HSE run on CoMo6Ti (space group C2/m, #12), Co_Mo (q = 0) (next to 2 Co, 10 Mo and 2 Ti), 24-atom supercell, referenced to the pure elements (remark: doubtful: it includes the strain energy of another functional's geometry) finished: defect formation enthalpy ΔH_f = 0.1 eV
AM05 run on CuMg3PtY3Zn (space group P3, #143), Mg_i (q = 0), 27-atom supercell, referenced to the pure elements (remark: doubtful: it includes the strain energy of another functional's geometry) finished: defect formation enthalpy ΔH_f = 1.8 eV
GGA-PBEsol run on Ba3Au2Ge4 (space group C2/m), neutral Ge vacancy (next to 2 Au and 1 Ge), 27-atom cell, from the pure elements finished: defect formation enthalpy ΔH_f = 1.7 eV
r²SCAN run on LaIrCu (space group C2/m), neutral H interstitial, 36-atom cell, from the pure elements finished: defect formation enthalpy ΔH_f = 0.1 eV